RPBE gives In3Te (211) (Imma) a specific surface energy of 0.11 J m-2.